{"formula": "SrCu2O3 (strontium copper oxide)", "sg": "Cmmm, No. 65", "case": "at 4.5 GPa", "xc": "DFT-r2SCAN", "N(E) within ~0.2 eV of EF [states/eV per atom]": 0.300}
{"formula": "hcp copper", "sg": "P6_3/mmc, No. 194", "case": "at 3 GPa", "xc": "DFT-PBEsol", "N(E) within ~0.2 eV of EF [states/eV per atom]": 0.319}
{"formula": "NiCuAl", "sg": "F-43m", "xc": "DFT (LDA)", "N(E) within ~0.2 eV of EF [states/eV per atom]": 0.538, "average electron speed at the Fermi level [10⁵ m/s]": 7.101}
{"formula": "intermetallic YPt2InBi", "sg": "P4/nmm, No. 129", "xc": "DFT-PBE", "N(E) within ~0.2 eV of EF [states/eV per atom]": 0.567}